Simulation summary

When neutral V_B in B₁₄O [R3m, #160] (B-rich conditions) is calculated with r²SCAN, the E_f is -1.44 eV.
When neutral V_Bi in Bi₄MgS₇ [P3̄m1, #164] (Bi-rich conditions) is calculated with r2SCAN+rVV10, the E_f is 3.05 eV.
We ran r2SCAN+rVV10 on neutral V_Mg in Bi₂MgTe₄ [C2/m, #12] (Mg-rich conditions) and found that its E_f is 3.04 eV.
When neutral v_O in TlSr₂ScV₂O₁₀ [P1̄, #2] (O-rich conditions) is calculated with B3LYP, the E_f is 1.70 eV.
When neutral V_B in RaBiO₂(BO₃) [P6̄2c, #190] (B-rich conditions) is calculated with r²SCAN, the E_f is 9.14 eV.
We ran r²SCAN on neutral V_Ru in Mg₂RuCl₆ [C2/m, #12] (Ru-rich conditions) and found that its E_f is -0.08 eV.
When a neutral Ge vacancy in BaGeN2 [Cmce] (Ge-rich) is calculated with r²SCAN, the E_f is 4.40 eV.
When neutral V_S in Li₇BiS₂ [C2/m, #12] (S-rich conditions) is calculated with r2SCAN+rVV10, the E_f is 4.91 eV.
When neutral V_O in KSbO3-type La₃Ir₃O₁₁ (O-rich conditions) is calculated with r²SCAN, the E_f is 2.77 eV.
When neutral V_Cd in ordered Hg₀.₂₅Cd₀.₇₅Te [I4̄2m, #121] (Cd-rich conditions) is calculated with r2SCAN+rVV10, the E_f is 2.42 eV.
When a neutral S vacancy in CaZrS3 [R-3] (S-rich) is calculated with r2SCAN+rVV10, the E_f is 4.39 eV.
When a neutral Zn vacancy in Zn4Be16Se19 [I-4] (Zn-rich) is calculated with r2SCAN+rVV10, the E_f is 3.27 eV.
When neutral V_Sr in SrSnTe₂ [Pm, #6] (Sr-rich conditions) is calculated with r²SCAN, the E_f is 4.83 eV.
We ran r2SCAN+rVV10 on neutral V_S in InSbS₄ [P2/m, #10] (S-rich conditions) and found that its E_f is 0.64 eV.
We ran r2SCAN+rVV10 on a neutral Te vacancy in AgCuIn2Te2Se2 [C2] (Te-rich) and found that its E_f is 1.81 eV.
When neutral V_Sn in Sm₄RhSn₄ [C2/m, #12] (Sn-rich conditions) is calculated with r²SCAN, the E_f is 2.42 eV.
We ran r²SCAN on neutral V_O in LiMnTa₂O₆ [R3, #146] (O-rich conditions) and found that its E_f is 4.99 eV.
When a neutral O vacancy in Gd2Pd2O7 [Fd-3m] (O-rich) is calculated with HSE, the E_f is 1.91 eV.
We ran r²SCAN on a neutral Sn vacancy in Au4Ga3Sn3 [P3m1] (Sn-rich) and found that its E_f is 0.50 eV.
We ran r²SCAN on neutral V_S in NaSr₃SiS₃ [P4̄2m, #111] (S-rich conditions) and found that its E_f is 4.97 eV.
We ran r²SCAN on neutral V_In in Zr₇RhInAl [P4/mmm, #123] (In-rich conditions) and found that its E_f is 3.68 eV.
We ran r²SCAN on neutral V_Nb in KNbO₂ [P6₃/mmc, #194] (Nb-rich conditions) and found that its E_f is 3.66 eV.
When neutral V_S in KNa₁₃Ra₇Ba₁₄Hg₇As₁₄S₁₄ [P3, #143] (S-rich conditions) is calculated with r²SCAN, the E_f is 4.88 eV.
We ran r²SCAN on neutral V_N in CeHfO₂N [Pna2₁, #33] (N-rich conditions) and found that its E_f is 4.52 eV.
We ran r2SCAN+rVV10 on neutral v_V in Ta₂VSe₂S₄ [Cm, #8] (V-rich conditions) and found that its E_f is 5.35 eV.
When neutral V_Ni in NiSb₂ [Pnnm, #58] (Ni-rich conditions) is calculated with r²SCAN, the E_f is 1.78 eV.
When neutral V_Ti in Ti₉Ni₂Ru₁₈B₈ [P4/mbm, #127] (Ti-rich conditions) is calculated with r²SCAN, the E_f is 3.75 eV.
When neutral V_Hf in ScHf₆Pt₇Ge₇ [Imm2, #44] (Hf-rich conditions) is calculated with r²SCAN, the E_f is 4.49 eV.
We ran r²SCAN on neutral V_O in SrLa₃CoTi₃O₁₂ [P1, #1] (O-rich conditions) and found that its E_f is 5.58 eV.
We ran r²SCAN on neutral v_O in Ti₃VO₆ [Pc, #7] (O-rich conditions) and found that its E_f is 6.05 eV.
We ran r²SCAN on a neutral N vacancy in YPa3N6 [Ia-3] (N-rich) and found that its E_f is 3.65 eV.
We ran r²SCAN on neutral V_Fe in Ti₂FeCo₃GaGe [Cmme, #67] (Fe-rich conditions) and found that its E_f is 0.29 eV.